| compound | space group | case | functional | remark | result |
|---|---|---|---|---|---|
| monoclinic hafnium oxide | P21/c | complex of fluorine at an interstitial site and hydrogen at an interstitial site, q = -1, S = 1/2, approximately C1 symmetry | PBEsol on HSE06 geometries | this charge is never the stable one | net spin on all the F atoms 0.00 electrons; net spin on all the H atoms 0.01 electrons; net spin on all the Hf atoms 0.64 electrons; net spin on all the O atoms 0.35 electrons |
| cristobalite-like germanium diselenide | I-42d | selenium-site arsenic | r2SCAN+rVV10 with HSE06 band edges | this method missed its lab check | highest stable charge 1 e; lowest stable charge -1 e |
| ordered Sc0.125Al0.875N | Cm | aluminum-site iron, ordered-alloy cell, site 2a, N coordination number 4, mean interatomic distance to these N atoms 1.91 Å | r2SCAN with HSE06 band edges | a charge may not be stable; the carriers may be the host's own; this method missed its lab check | highest stable charge 3 e |
| w-GaN:(Be,O) with Be substituting 8.33% of cations and O substituting 8.33% of anions | - | stress-free, Ga44Be4N44O4 SQS supercell, one configuration, monodomain | r2SCAN | not checked against measurements | piezoelectric constant e33 0.97 C/m²; piezoelectric constant e31 0.11 C/m²; piezoelectric constant e15 -0.10 C/m²; piezoelectric constant e31,f of a clamped film -0.09 C/m² |
| SiHI on tetragonal MoSi2(112) with Si termination | - | - | rev-vdW-DF2 | - | shortest bond from adsorbate Si to surface Si 2.27 Å; shortest bond from adsorbate Si to surface Mo 2.55 Å; Si-H bond length within the adsorbate 1.50 Å; Si-I bond length within the adsorbate 2.51 Å |
| Al-doped rutile TiO2 with 2 Al replacing Ti and 1 O vacancy per 8 formula units | - | lowest-energy config. found, (101) film strained to match MoO2, s.g. P1, ideal rutile axes, monodomain, 0 K, const. strain | PBEsol | the same calculation in r2SCAN+rVV10 missed its lab check; the cell is polar, so this may be a frozen ferroelectric's response; undoped rutile TiO2 comes out much too soft | lowest principal static permittivity 17.2; middle principal static permittivity 45.8; highest principal static permittivity 133 |
| hydroxylated rutile SnO2(110), with 4.7 terminal OH and 4.7 bridging OH per nm² | - | inhibitor layer of butanethiol (bound by BuSH + OH* → C4H9S* + H2O), 1.29 nm² supercell, coverage of 0.8 molecules/nm² | r2SCAN+rVV10 | this layer may not form | fraction of the surface covered by the molecules' van der Waals spheres 0.25; diameter of the widest opening 7.5 Å; mean height of the molecules' top atoms above the surface 4.0 Å |
| bare α-Al2O3(0001) | - | ordered monolayer of the phosphonic acid C6H6F9O3P (R-PO(OH)2 → RPO3H* + H*, R = 1H,1H,2H,2H-perfluorohexyl, H* on a surface anion), 2.56 molecules per nm², 1 per cell | rev-vdW-DF2 | not checked against measurements; protons moved, so the layer isn't quite the equation's product; includes a rearrangement of the surface | reaction energy per molecule (from the uncoated surface and the gas, negative if favourable) -4.66 eV; reaction energy per area (from the uncoated surface and the gas, negative if favourable) -11.9 eV/nm² |
| a free-standing (100) film of 6 cation layers cut from polar orthorhombic (Pca21) HfO2 | - | polar axis c, 1×2 cell, bare, doped with 2 Gd for Hf and 1 O vacancy per 51 Å² cell, dopants in the outermost cation layer | r2SCAN on r2SCAN+rVV10 geometries | the same calculation in r2SCAN+rVV10 missed its lab check; the doped film is only metastable; the doped film is only metastable with the dopants in the middle | segregation energy from the film's middle (negative if favorable) -0.709 eV per Gd |
| amorphous In-Ga-Zn-O (In:Ga:Zn = 1:4:1) | - | O atom (bonded to 2 In and 1 Ga; 3.99 Å from the defect) at an O vacancy holding one H (charge -1; as H on metal; the missing O was bonded to 1 In and 2 Ga; nearest metals Ga at 1.4 Å, In at 1.9 Å, Ga at 2.1 Å, In at 3.4 Å and Ga at 3.5 Å) | r2SCAN | not checked against measurements; a learned potential made the glass; metals trap two of the electrons, and in HSE06 such forms are almost never as stable as charge +1; without the cell's charged background, about 0.2 eV higher per unit of positive charge; with the core hole its sign may differ | initial-state O 1s binding-energy shift (relative to its element's mean in the defect-free film) -0.96 eV; initial-state O 1s binding-energy shift (relative to the same atom without the defect) -0.02 eV |
| the gas-phase dissociation RuHCl2⁺ → RuCl2⁺ + H | - | - | ωB97M-V//ωB97X-D3(BJ) | not checked against measurements | dissociation energy at 0 K 2.26 eV |
| hydrogen-passivated Si0.5Ge0.5(100)-(2×1) surface with a single H on every dimer atom | - | reaction Ge-H* + Ge2H6 → Ge-GeH2(GeH3)* + H2, in-plane cell area 1.22 nm² | r2SCAN+rVV10 | not checked against measurements; one random arrangement of the alloy | reaction energy (from the separated reactants to the adsorbed products) -0.61 eV; reaction energy (from the separated reactants to the separated products) -0.56 eV; desorption energy of the gaseous product 0.05 eV |
| gaseous chd | - | 10 Pa in 100 Pa of N2, chd: 1,3-cyclohexadiene | unimolecular rate theory on CCSD(T)//PBE0-D3(BJ) | the same calculation in ωB97M-V missed its lab check on main-group rates; faster routes may be missing | log10 of an upper bound on the total one-step unimolecular decomposition rate in s⁻¹ (100 °C) -27.9; log10 of an upper bound on the total one-step unimolecular decomposition rate in s⁻¹ (200 °C) -18.5; log10 of an upper bound on the total one-step unimolecular decomposition rate in s⁻¹ (300 °C) -12.3; log10 of an upper bound on the total one-step unimolecular decomposition rate in s⁻¹ (400 °C) -8.0; temperature at which an upper bound on the total one-step unimolecular decomposition rate reaches 0.01 s⁻¹ 615 °C |
| hydroxylated wurtzite ZnO(0001) slab carrying 5.6 bridging OH groups per square nanometer | - | band of the bend of OH bonded to three Zn (the higher in wavenumber of 2 such; one mode per cell) at the reacting site after the step O-H* + SiMe3(NMe2) → O-SiMe3* + HNMe2, 1.1 nm² per periodic cell | PBEsol | such values missed their lab check in r2SCAN+rVV10; the slab has an unscreened polarization field; the product may have lower forms | harmonic wavenumber 615 cm-1 |
| diamond (carbon) | - | carbon self-interstitial, lowest-energy configuration for each charge state | DD-r2SCAN | - | relaxation volume (charge -1, Fermi level at the valence band top) 10.9 Å³; relaxation volume (charge -1, Fermi level at the conduction band bottom) 10.0 Å³; slope of the formation energy with tensile biaxial strain in the (001) plane (charge -1, Fermi level at the valence band top, minimum over orientations) -782 meV/%; slope of the formation energy with tensile biaxial strain in the (001) plane (charge -1, Fermi level at the valence band top, maximum over orientations) -146 meV/%; slope of the formation energy with tensile strain under uniaxial stress along [110] (charge -1, Fermi level at the valence band top, minimum over orientations) -387 meV/%; slope of the formation energy with tensile strain under uniaxial stress along [110] (charge -1, Fermi level at the valence band top, maximum over orientations) -72 meV/% |
| silicon (Si) | - | silicon self-interstitial, charge -1, C2v symmetry, local vibrational mode: the only one, mainly a stretch of Si-Si | r2SCAN | - | isotope shift of the harmonic wavenumber (³⁰Si in place of ²⁸Si at the defect's Si) -2.7 cm-1 |
| TiN(111) bearing a full monolayer of O on the next N sites, one third of them capped with H, vs. amorphous SiO2 at 4.1 OH/nm² | - | initial uptake of MoO2Br2 with no inhibitor, precursor partial pressure 10 Pa | transition-state theory on rev-vdW-DF2//r2SCAN+rVV10 (no better than guessing on published processes) | this method missed its lab check on sticking probabilities; first steps on ideal surfaces, not a film's selectivity; one patch of a glass that a learned potential made; the limits are for a further step that takes 1 s or no time; the slab has a lower form; this approach missed its lab check on selectivity; uptake on oxidised TiN may be too low | lower limit of log10 of the uptake rate on oxidised TiN over that on SiO2 (250 °C) -0.5; lower limit of log10 of the uptake rate on oxidised TiN over that on SiO2 (400 °C) -0.3; lower limit of log10 of the uptake rate on oxidised TiN over that on SiO2 (550 °C) -0.2; upper limit of log10 of the uptake rate on oxidised TiN over that on SiO2 (250 °C) 6.5; upper limit of log10 of the uptake rate on oxidised TiN over that on SiO2 (400 °C) 6.2; upper limit of log10 of the uptake rate on oxidised TiN over that on SiO2 (550 °C) 5.9 |
| amorphous In-Ga-Zn oxide (In:Ga:Zn = 1:1:2) | - | Ga atom (bonded to 4 O; 2.34 Å from the defect) at interstitial H (charge +1; as a hydroxyl; nearest metals Ga at 2.3 Å, Zn at 2.4 Å, Ga at 2.7 Å, Zn at 2.9 Å and Ga at 3.6 Å) | r2SCAN | not checked against measurements; a learned potential made the glass; without the cell's charged background, about 0.2 eV higher per unit of positive charge; with the core hole its sign may differ | initial-state Ga 1s binding-energy shift (relative to its element's mean in the defect-free film) 0.26 eV; initial-state Ga 1s binding-energy shift (relative to the same atom without the defect) 0.23 eV |
| unsupported 6-cation-layer (001) slab cleaved from ferroelectric o-Hf0.5Zr0.5O2 (Pca21) | - | polar axis c, Hf and Zr in alternate planes, with 1 × (3 O replaced by 2 N) on each face per 26 Å² cell, faces named by its polarization as cut | r2SCAN+rVV10 | not checked against measurements; the film left that phase as it relaxed, and what it became depends on the search | mean bond length of N bound to 4 cations (at the polarization's positive face) 2.16 Å; mean Bader charge of N bound to 4 cations (at the polarization's positive face) -1.73 e; mean bond length of O bound to 2 cations (at the polarization's positive face) 2.02 Å; mean Bader charge of O bound to 2 cations (at the polarization's positive face) -1.30 e |
| Ti(NMe2)4 adsorbed on bare monoclinic ZrO2(-111) | - | coverage 0.75 × 10¹⁴ cm⁻², molecular state | RPBE-D3//r2SCAN+rVV10 | not checked against measurements | adsorption energy (negative if bound) -2.36 eV |
| Ru(tmm)(CO) adsorbed on Ru(10-15) | - | tmm: trimethylenemethane | RPBE//rev-vdW-DF2 | the same calculation in rev-vdW-DF2 missed its lab check | formation energy (against Ru(s), CH4(g), H2O(g) and H2(g)) 4.82 eV |
| beta-Si3N4 | P63/m | Mg on Si's site, net spin 2 μB at charge 0 and 1 μB at charge -1 | HSE06 | - | transition level above valence band (0/-1) 0.53 eV; transition level below conduction band (0/-1) 5.23 eV |
| amorphous In-Ga-Zn-O (In:Ga:Zn = 3:1:2) | - | O atom (bonded to 2 In and 1 Zn at 1.93 to 2.14 Å), quenched sample no. 3, free of defects | LAK on r2SCAN geometries | such values missed their lab check; a learned potential made the glass | quadrupole coupling C_Q of ¹⁷O 2.50 MHz |
| low-density a-InGaZnO4 model with ρ = 5.53 g·cm⁻³ | - | Zn atom (bonded to 4 O; 2.54 Å from the defect) at interstitial H (charge +1; as a hydroxyl; nearest metals Zn at 2.5 Å, Ga at 2.5 Å, Zn at 2.5 Å, Ga at 2.7 Å and Zn at 3.0 Å) | HSE06 on r2SCAN geometries | such values missed their lab check; a learned potential made the glass | quadrupole coupling C_Q of ⁶⁷Zn 24.5 MHz |
| wurtzite CdSe | P63mc | S on Se's site | r2SCAN+rVV10 with HSE06 band edges | - | only stable charge 0.00 e |
| orthorhombic platinum silicide | - | - | rev-vdW-DF2 | - | harmonic enthalpy of formation at 298 K -0.637 eV/atom |
| H3PO4-promoted aqueous hydrolysis of the B–O bond in the borosilicate glass model cluster B(OH)2–OSi(OH)3 | - | with 3 extra explicit water molecules and 1 M etchant, via an associative route | ωB97M-V/SMD//B3LYP-D4 | this method missed its lab check | Gibbs energy barrier at 25 °C (largest rise from the reactants or any minimum reached first) 55.9 kJ/mol; log10 of the Eyring rate per bond in s⁻¹ (25 °C, 1 mol/L of etchant) 3.0; log10 of the second-order Eyring rate constant per bond in L mol⁻¹ s⁻¹ (25 °C, dilute limit) 3.0 |
| monoclinic (P21/c) ZrO2 with La on 6.25% of the cation sites and Nb on 6.25% of the cation sites | - | clamped to the polar phase's (001) plane at 0% biaxial strain, in its own lowest orientation, one quasi-random Zr28La2Nb2O64 cell | r2SCAN+rVV10 | - | density 5.942 g/cm³; effective polar phonon frequency 331 cm-1 |
| copper dialuminide (CuAl2) | I4/mcm | N atoms dispersed at random in the lattice interstices, c = 2.9/100 per lattice site, no phonons, direction-averaged | r2SCAN + Kubo-Greenwood on PBEsol geometries | not checked against measurements | residual resistivity 27.5 μΩ cm; residual resistivity per defect concentration 9.6 μΩ cm per % of sites |
| gas-phase reaction AsO2F⁻ → AsO2⁻ + F | - | - | ωB97M-V//ωB97X-D3(BJ) | not checked against measurements | dissociation energy at 0 K 3.25 eV |
| H_i near the Al2O3/4H-SiC(0001) interface | - | 4.8 Å into the 4H-SiC from interface 2, the C face, (000-1), of 4H-SiC against Al2O3, bonded to 1 C + 1 Si at charge +1, bonded to 3 Si at charge -1 | HSE06 | one site in one model; this method missed its lab check; includes rebonding | mass-weighted displacement ΔQ between the charge states (+1/-1) 2.5 amu^½ Å |
| Rh(η4-C4H6)Cp/purge/O2/purge/NH3/purge sequence for thermal ALD of Rh on Rh(111) | - | doses: 10 Pa for 2 s then 100 Pa for 10 s then 100 Pa for 10 s, with 5 s purges | a mean-field microkinetic model on RPBE//rev-vdW-DF2 (worse than guessing on published processes) | this model missed its lab check; the precursor already loosens a ligand as it lands; the model has no sink for the precursor's carbon, so any that stays limits growth; self-limited growth | net Rh growth per cycle (300 °C) 1.5 atoms/nm² |